Computed values

Task: estimate the MS1 result for MgSn2 in R-3m.
Answer: density of electronic states g(E) within roughly 0.2 eV on either side of the Fermi level 0.314 states/eV per atom and mean Fermi velocity ⟨v_F⟩ 8.709 10⁵ m/s

Task: estimate the DFT-HSE06 result for ordered Sn0.5Ge0.5As in I-42d, #122.
Answer: density of electronic states g(E) within roughly 0.2 eV on either side of the Fermi level 0.104 states/eV per atom

Q: What does r²SCAN-L give for FeGa2Si in P63/mmc?
A: The density of electronic states g(E) within roughly 0.2 eV on either side of the Fermi level is 0.414 states/eV per atom.

Q: What does DFT-PBEsol give for Lu4C2SSe in P-6m2, #187 (on the lattice of Sc4C2SSe) (remark: doubtful: the average over energy may be far from the value at the Fermi level itself, and can even change the other way)?
A: The density of electronic states g(E) within roughly 0.2 eV on either side of the Fermi level is 0.121 states/eV per atom.

Task: estimate the DFT-PBEsol result for AlB4Sb5 in R3m.
Answer: density of electronic states g(E) within roughly 0.2 eV on either side of the Fermi level 0.139 states/eV per atom

Q: What does r²SCAN+SOC give for Pt3Au2 in P-3m1, #164?
A: The density of electronic states g(E) within roughly 0.2 eV on either side of the Fermi level is 0.871 states/eV per atom.

Task: estimate the TM result for MgMoAu2 in P4/mmm (remark: doubtful).
Answer: density of electronic states g(E) within roughly 0.2 eV on either side of the Fermi level 0.513 states/eV per atom

Task: estimate the TM result for In2Sc2Zr in I4/mmm, #139.
Answer: density of electronic states g(E) within roughly 0.2 eV on either side of the Fermi level 1.057 states/eV per atom